gaseous CrO2H(NMe2) (name: (dimethylamido)hydridodioxochromium) was studied in G0W0@ωB97X-D3(BJ)//ωB97X-D3(BJ) (remark: not checked against measurements), where its binding energy of the occupied level numbered 13 from the HOMO, degenerate sets counted once equals 16.6 eV, its binding energy of the occupied level numbered 14 from the HOMO, degenerate sets counted once equals 17.0 eV, its binding energy of the occupied level numbered 15 from the HOMO, degenerate sets counted once equals 21.2 eV, its binding energy of the occupied level numbered 16 from the HOMO, degenerate sets counted once equals 24.0 eV, its binding energy of the occupied level numbered 17 from the HOMO, degenerate sets counted once equals 27.8 eV and its binding energy of the occupied level numbered 18 from the HOMO, degenerate sets counted once equals 28.2 eV. gaseous Ni(NMe2) (name: (dimethylamido)nickel) was studied in G0W0@ωB97X-D3(BJ)//ωB97X-D3(BJ) (remark: not checked against measurements), where its binding energy of the occupied level numbered 13 from the HOMO, degenerate sets counted once equals 14.5 eV, its binding energy of the occupied level numbered 14 from the HOMO, degenerate sets counted once equals 14.8 eV, its binding energy of the occupied level numbered 15 from the HOMO, degenerate sets counted once equals 14.9 eV, its binding energy of the occupied level numbered 16 from the HOMO, degenerate sets counted once equals 15.3 eV, its binding energy of the occupied level numbered 17 from the HOMO, degenerate sets counted once equals 19.4 eV and its binding energy of the occupied level numbered 18 from the HOMO, degenerate sets counted once equals 22.3 eV. gaseous MoCp (name: (cyclopentadienyl)molybdenum) was studied in G0W0@ωB97X-D3(BJ)//ωB97X-D3(BJ) (remark: not checked against measurements), where its binding energy of the occupied level numbered 13 from the HOMO, degenerate sets counted once equals 22.2 eV and its binding energy of the occupied level numbered 14 from the HOMO, degenerate sets counted once equals 26.6 eV. Within G0W0@ωB97X-D3(BJ)//ωB97X-D3(BJ), gaseous PtF2 (name: platinum difluoride) (remark: not checked against measurements) is found to have a binding energy of the occupied level numbered 13 from the HOMO, degenerate sets counted once of 37.2 eV. gaseous B(allyl)Cl2 (name: (allyl)dichloroborane) was studied in G0W0@ωB97X-D3(BJ)//ωB97X-D3(BJ), where its binding energy of the occupied level numbered 13 from the HOMO, degenerate sets counted once equals 19.1 eV. gaseous Co(CF3)(CO)4 (name: tetracarbonyl(trifluoromethyl)cobalt) was studied in G0W0@ωB97X-D3(BJ)//ωB97X-D3(BJ) (remark: not checked against measurements), where its binding energy of the occupied level numbered 13 from the HOMO, degenerate sets counted once equals 19.2 eV, its binding energy of the occupied level numbered 14 from the HOMO, degenerate sets counted once equals 19.7 eV, its binding energy of the occupied level numbered 15 from the HOMO, degenerate sets counted once equals 20.5 eV, its binding energy of the occupied level numbered 16 from the HOMO, degenerate sets counted once equals 22.6 eV, its binding energy of the occupied level numbered 17 from the HOMO, degenerate sets counted once equals 35.7 eV and its binding energy of the occupied level numbered 18 from the HOMO, degenerate sets counted once equals 37.2 eV. Within G0W0@ωB97X-D3(BJ)//ωB97X-D3(BJ), gaseous CuBr2 (name: copper dibromide) (remark: not checked against measurements) is found to have a binding energy of the occupied level numbered 13 from the HOMO, degenerate sets counted once of 13.9 eV, a binding energy of the occupied level numbered 14 from the HOMO, degenerate sets counted once of 14.4 eV, a binding energy of the occupied level numbered 15 from the HOMO, degenerate sets counted once of 14.5 eV, a binding energy of the occupied level numbered 16 from the HOMO, degenerate sets counted once of 14.7 eV, a binding energy of the occupied level numbered 17 from the HOMO, degenerate sets counted once of 24.0 eV and a binding energy of the occupied level numbered 18 from the HOMO, degenerate sets counted once of 24.1 eV. Within G0W0@ωB97X-D3(BJ)//ωB97X-D3(BJ), gaseous Pd(OH)(Me-amd) (name: (N,N'-dimethylacetamidinato)(hydroxo)palladium) (remark: not checked against measurements) is found to have a binding energy of the occupied level numbered 13 from the HOMO, degenerate sets counted once of 14.7 eV, a binding energy of the occupied level numbered 14 from the HOMO, degenerate sets counted once of 14.8 eV, a binding energy of the occupied level numbered 15 from the HOMO, degenerate sets counted once of 15.1 eV, a binding energy of the occupied level numbered 16 from the HOMO, degenerate sets counted once of 16.0 eV, a binding energy of the occupied level numbered 17 from the HOMO, degenerate sets counted once of 16.7 eV and a binding energy of the occupied level numbered 18 from the HOMO, degenerate sets counted once of 17.7 eV. gaseous WCl5(SH) (name: pentachloro(sulfanyl)tungsten) was studied in G0W0@ωB97X-D3(BJ)//ωB97X-D3(BJ) (remark: not checked against measurements), where its binding energy of the occupied level numbered 13 from the HOMO, degenerate sets counted once equals 23.0 eV, its binding energy of the occupied level numbered 14 from the HOMO, degenerate sets counted once equals 24.8 eV, its binding energy of the occupied level numbered 15 from the HOMO, degenerate sets counted once equals 25.3 eV and its binding energy of the occupied level numbered 16 from the HOMO, degenerate sets counted once equals 26.0 eV. Within G0W0@ωB97X-D3(BJ)//ωB97X-D3(BJ), gaseous Ga(NEtMe)2 (name: bis(ethylmethylamido)gallium) (remark: not checked against measurements) is found to have a binding energy of the occupied level numbered 13 from the HOMO, degenerate sets counted once of 14.0 eV, a binding energy of the occupied level numbered 14 from the HOMO, degenerate sets counted once of 14.3 eV, a binding energy of the occupied level numbered 15 from the HOMO, degenerate sets counted once of 14.5 eV, a binding energy of the occupied level numbered 16 from the HOMO, degenerate sets counted once of 15.0 eV, a binding energy of the occupied level numbered 17 from the HOMO, degenerate sets counted once of 15.5 eV and a binding energy of the occupied level numbered 18 from the HOMO, degenerate sets counted once of 15.8 eV. gaseous OCH2CF3 (name: 2,2,2-trifluoroethoxyl radical) was studied in G0W0@ωB97X-D3(BJ)//ωB97X-D3(BJ) (remark: not checked against measurements), where its binding energy of the occupied level numbered 13 from the HOMO, degenerate sets counted once equals 17.3 eV, its binding energy of the occupied level numbered 14 from the HOMO, degenerate sets counted once equals 18.1 eV, its binding energy of the occupied level numbered 15 from the HOMO, degenerate sets counted once equals 19.6 eV, its binding energy of the occupied level numbered 16 from the HOMO, degenerate sets counted once equals 20.7 eV, its binding energy of the occupied level numbered 17 from the HOMO, degenerate sets counted once equals 22.7 eV and its binding energy of the occupied level numbered 18 from the HOMO, degenerate sets counted once equals 25.2 eV. Within G0W0@ωB97X-D3(BJ)//ωB97X-D3(BJ), gaseous AsCl2(NEtMe) (name: dichloro(ethylmethylamino)arsine) is found to have a binding energy of the occupied level numbered 13 from the HOMO, degenerate sets counted once of 15.5 eV, a binding energy of the occupied level numbered 14 from the HOMO, degenerate sets counted once of 16.3 eV, a binding energy of the occupied level numbered 15 from the HOMO, degenerate sets counted once of 16.5 eV and a binding energy of the occupied level numbered 16 from the HOMO, degenerate sets counted once of 18.9 eV.